Simulation summary

[r2SCAN+rVV10] Si(100)-(2×1):H,NH2 (one of each per dimer, NH2 at the same end of every dimer in a row), band of the Si-N stretch of NH bonded to Mo and Si (mixed with the Mo-N stretch of NH bonded to Mo and Si; the lower in wavenumber of 2 such; one mode per cell) at the reacting site after the step N-H* + MoO2Cl2 → N-MoO2Cl* + HCl, A_cell = 1.2 nm² (remark: the product may have lower forms): ⟨d⟩ of the stretching bonds = 1.772 Å, Cartesian harmonic force constant k coupling the two atoms along their bond = 14.6 eV/Å², weight of the assigned motion in the band = 38 %
[r2SCAN+rVV10] hydroxylated α-cristobalite SiO2(101) (single silanols, 4.9 OH/nm²), band of the C-H stretch of CH2 bonded to two C (the lower in wavenumber of 2 such; one mode per cell) at the reacting site after the step Ru(chd)(CO)3 → Ru(chd)(CO)2* + CO (chd = 1,3-cyclohexadiene), A_cell = 1.6 nm² (remark: the product may have lower forms): ⟨d⟩ of the stretching bonds = 1.098 Å, Cartesian harmonic force constant k coupling the two atoms along their bond = 28.4 eV/Å²
[DFT (PBEsol)] amorphous InGaZnO4 surface carrying 6.9 × 10¹⁴ OH/cm², band of the O-H stretch of OH bonded to Ga (one mode per cell) at the reacting site after the step O-AlCl2* + H2O → O-AlCl(OH)* + HCl (earlier: AlCl3 monomer binds at O-H and loses Cl as HCl), A_cell = 1.2 nm² (remark: one small patch, and a learned potential made the glass; the product may have lower forms): ⟨d⟩ of the stretching bonds = 0.972 Å
[DFT (PBEsol)] Ge(111), with one H on each top Ge atom, band of the Ge-H stretch of GeH bonded to three Ge (5 modes per cell) at the reacting site before the step Ge-H* + SiMe3(NMe2) → Ge-SiMe3* + HNMe2, 1.2 nm² cell: ⟨d⟩ of the stretching bonds = 1.553 Å